When a Ta substitutional on Hf (TaHf) in HfGaF5 [C2/c] (1 of 4 replaced) is calculated with DD-RSH-CAM, the theoretical highest occupied to lowest unoccupied eigenvalue gap is 5.994 eV and the net spin magnetic moment per cell is 1 Bohr magnetons.

When a P substitutional on N (PN) in Ti3InN [Pm-3m] (1 of 8 replaced) is calculated with PBEsol+U, the theoretical highest occupied to lowest unoccupied eigenvalue gap is 0.000 eV.

We ran DD-r2SCANH on a W substitutional on Hf (WHf) in ferroelectric orthorhombic hafnium dioxide (1 of 8 replaced) and found that its theoretical highest occupied to lowest unoccupied eigenvalue gap is 3.654 eV, its net spin magnetic moment per cell is 2 Bohr magnetons and its maximum atom-resolved spin moment is 1.150 Bohr magnetons.

We ran HSE06 on a F substitutional on Cl (FCl) in potassium hexachloromanganate(IV) (K2MnCl6) [Fm-3m] (1 of 24 replaced) and found that its theoretical highest occupied to lowest unoccupied eigenvalue gap is 1.837 eV, its net spin magnetic moment per cell is 12 Bohr magnetons and its maximum atom-resolved spin moment is 3.278 Bohr magnetons.

We ran DD-RSH-CAM on an As substitutional on S (AsS) (5-fold site) in Y2OS2 [P21/c] (1 of 16 replaced) and found that its theoretical highest occupied to lowest unoccupied eigenvalue gap is 1.943 eV, its net spin magnetic moment per cell is 1 Bohr magnetons and its maximum atom-resolved spin moment is 0.327 Bohr magnetons.

When a neutral missing As atom (VAs) (site 3 of 4) in Ga2AlAs3 [R3] (48-atom simulation cell) is calculated with r2SCAN+rVV10, the theoretical highest occupied to lowest unoccupied eigenvalue gap is 0.000 eV.

When a Sb substitutional on P (SbP) in CaAuP [P63/mmc] (1 of 8 replaced) is calculated with HSE06, the theoretical highest occupied to lowest unoccupied eigenvalue gap is 0.000 eV.

When SiGe [Amm2] (under +1.5% of biaxial strain in the (10-10) plane) is calculated with GFN1-xTB (tight binding), the theoretical highest occupied to lowest unoccupied eigenvalue gap is 0.016 eV.

We ran HSE06 on Lu substituting for Ba in BaCuN [P42/mmc] (1 in 8) and found that its theoretical highest occupied to lowest unoccupied eigenvalue gap is 0.000 eV.

When ordered Cd0.5Hg0.5S0.5Se0.5 [Pm] is calculated with SG4, the theoretical highest occupied to lowest unoccupied eigenvalue gap is 0.033 eV.

We ran HSE12s on a neutral In-on-As antisite (InAs) (site 3 of 6) in In6GaNAs6 [Cm] (42-atom simulation cell) (remark: doubtful: the moment doesn't fit the electron count, so bands are partly filled on this k-mesh) and found that its theoretical highest occupied to lowest unoccupied eigenvalue gap is 0.000 eV, its net spin magnetic moment per cell is 1.5 Bohr magnetons and its maximum atom-resolved spin moment is 0.196 Bohr magnetons.

We ran HSE06 on a N substitutional on O (NO) (3-fold site) in ZnIn2TiO6 [R3] (1 of 24 replaced) and found that its theoretical highest occupied to lowest unoccupied eigenvalue gap is 2.346 eV, its net spin magnetic moment per cell is 1 Bohr magnetons and its maximum atom-resolved spin moment is 0.682 Bohr magnetons.

We ran HSE06 on a neutral Hf-on-Pt antisite in HfPtGe [Pnma] (24-atom cell) and found that its theoretical highest occupied to lowest unoccupied eigenvalue gap is 0.000 eV.

We ran optB88-vdW on Ge11Si [P31m] and found that its theoretical highest occupied to lowest unoccupied eigenvalue gap is 0.000 eV.

We ran vdW-DF-C09 on a neutral Ga-on-Ag antisite in AgZn2GaO4 [I-42m] (32-atom cell) and found that its theoretical highest occupied to lowest unoccupied eigenvalue gap is 0.000 eV.

When a P substitutional on O (PO) (3-fold site) in CsOsNO3 [Pnma] (1 of 12 replaced) is calculated with PBEsol, the theoretical highest occupied to lowest unoccupied eigenvalue gap is 0.856 eV.